{"formula": "NaTl-type LiAl", "case": "+2.25% biaxial strain in (110), no Poisson relaxation", "xc": "HSE06 hybrid DFT", "remark": "doubtful: the k-mesh, or the interpolation on it, may be too coarse", "electronic density of states near the Fermi level (within about 0.2 eV) [states/eV per atom]": 0.129}
{"formula": "Zr3TiBi2Sb2", "sg": "No. 156", "xc": "HSE06 hybrid DFT", "electronic density of states near the Fermi level (within about 0.2 eV) [states/eV per atom]": 0.320, "arithmetic mean of the Voigt and Reuss shear moduli [GPa]": 47.49, "VRH-averaged elastic modulus E [GPa]": 122.4, "elastic stiffness constant C11 [GPa]": 132.0, "elastic stiffness constant C12 [GPa]": 72.43, "elastic stiffness constant C13 [GPa]": 79.62}
{"formula": "Ta4Al", "sg": "No. 87", "xc": "PBEsol+SOC", "electronic density of states near the Fermi level (within about 0.2 eV) [states/eV per atom]": 0.996}
{"formula": "Cd2YSnN", "sg": "No. 123", "xc": "vdW-DF3-opt1", "electronic density of states near the Fermi level (within about 0.2 eV) [states/eV per atom]": 0.259}
{"formula": "TaN2F4", "sg": "No. 2", "case": "+3% [001] uniaxial strain", "xc": "rVV10", "electronic density of states near the Fermi level (within about 0.2 eV) [states/eV per atom]": 0.684, "elastic strain energy [meV per atom]": 0.594, "uniaxial stress (tension positive) [GPa]": 0.249}
{"formula": "HfZrPd2Cu2Al2", "sg": "P-4m2", "xc": "HSE12s", "electronic density of states near the Fermi level (within about 0.2 eV) [states/eV per atom]": 0.283}
{"formula": "Nb3Mo4Cu", "sg": "No. 139", "xc": "vdW-DF-cx", "electronic density of states near the Fermi level (within about 0.2 eV) [states/eV per atom]": 0.921}
{"formula": "TiNbCu3Al", "sg": "No. 38", "xc": "r2SCAN+SOC", "electronic density of states near the Fermi level (within about 0.2 eV) [states/eV per atom]": 0.731}
{"formula": "Ga4N3P", "sg": "No. 156", "xc": "DFT (PBEsol)", "electronic density of states near the Fermi level (within about 0.2 eV) [states/eV per atom]": 0.061}
{"formula": "HfPd2Al", "sg": "No. 194", "xc": "HISS", "electronic density of states near the Fermi level (within about 0.2 eV) [states/eV per atom]": 0.389}
{"formula": "YHfIn2", "sg": "No. 123", "xc": "HSE06 hybrid DFT", "electronic density of states near the Fermi level (within about 0.2 eV) [states/eV per atom]": 0.642, "average band velocity magnitude at EF [10⁵ m/s]": 4.402}
{"formula": "Sr2Cu3Ge", "sg": "No. 166", "xc": "rMS-RPBEl", "electronic density of states near the Fermi level (within about 0.2 eV) [states/eV per atom]": 0.448}
{"formula": "Lu4Au3Li", "sg": "No. 123", "xc": "PBEsol+SOC", "electronic density of states near the Fermi level (within about 0.2 eV) [states/eV per atom]": 0.512}
{"formula": "SnWS3Se", "sg": "P3m1", "xc": "r2SCAN+rVV10", "electronic density of states near the Fermi level (within about 0.2 eV) [states/eV per atom]": 0.256}
{"formula": "Ca2Sb", "sg": "P4/nmm", "case": "on the lattice of Y2Sb", "xc": "HSE06 hybrid DFT", "electronic density of states near the Fermi level (within about 0.2 eV) [states/eV per atom]": 0.821}
{"formula": "WAlO4", "sg": "No. 65", "case": "uniaxial [001] strain of -4.5%, laterally clamped", "xc": "r2SCAN meta-GGA", "electronic density of states near the Fermi level (within about 0.2 eV) [states/eV per atom]": 0.145, "elastic strain energy [meV per atom]": 33.55, "uniaxial stress (tension positive) [GPa]": -25.40}
{"formula": "NbNi4", "sg": "I4/m", "case": "on the lattice of NbPt4", "xc": "DFT (PBEsol)", "electronic density of states near the Fermi level (within about 0.2 eV) [states/eV per atom]": 1.734}
{"formula": "CaNiSn2Ge", "sg": "No. 107", "xc": "WC", "electronic density of states near the Fermi level (within about 0.2 eV) [states/eV per atom]": 0.287}
{"formula": "W2MoGeC4", "sg": "P3m1", "case": "+1% biaxial strain in the (11-20) plane, other dimensions held", "xc": "DFT (PBEsol)", "electronic density of states near the Fermi level (within about 0.2 eV) [states/eV per atom]": 0.505, "elastic strain energy [meV per atom]": 4.122, "average in-plane stress (σxx + σyy)/2 (tensile > 0) [GPa]": 5.192}
{"formula": "Au2Cu3", "sg": "No. 139", "xc": "OFR2", "electronic density of states near the Fermi level (within about 0.2 eV) [states/eV per atom]": 0.292}
{"formula": "TiO", "sg": "P-62m", "xc": "MS2", "electronic density of states near the Fermi level (within about 0.2 eV) [states/eV per atom]": 0.107}
{"formula": "MgHfPtPd", "sg": "No. 216", "xc": "r2SCAN meta-GGA", "electronic density of states near the Fermi level (within about 0.2 eV) [states/eV per atom]": 0.492, "average band velocity magnitude at EF [10⁵ m/s]": 6.582, "orientationally averaged unscreened plasma frequency [eV]": 5.861, "product of resistivity and electron mean free path, averaged over directions [10⁻¹⁶ Ω m²]": 9.853}
{"formula": "Ga3AlN2P2", "sg": "No. 156", "case": "+0.75% [11-20] uniaxial strain", "xc": "vdW-DF-C09", "electronic density of states near the Fermi level (within about 0.2 eV) [states/eV per atom]": 0.089}
{"formula": "Ti2PdAu", "sg": "No. 225", "xc": "DFT (PBEsol)", "electronic density of states near the Fermi level (within about 0.2 eV) [states/eV per atom]": 1.616, "average band velocity magnitude at EF [10⁵ m/s]": 2.805}